Q: What does PET-OMat, Reuss's bound at 300 K (on a structure that the potential relaxed and DFT didn't) give for Na3NdBi2 in P-3m1?
A: The Reuss bulk modulus at 300 K by a learned potential is 25 GPa.

Task: estimate the r2SCAN result for Li2CaSnSe4 in I-42m.
Answer: largest coupling of a longitudinal thickness vibration 7.9 %, largest longitudinal piezoelectric strain coefficient 36.8 pC/N, largest longitudinal piezoelectric stress coefficient 0.74 C/m², largest longitudinal piezoelectric voltage coefficient 214.0 mV m/N, hydrostatic piezoelectric coefficient 0.0 pC/N and largest piezoelectric shear coefficient 150.7 pC/N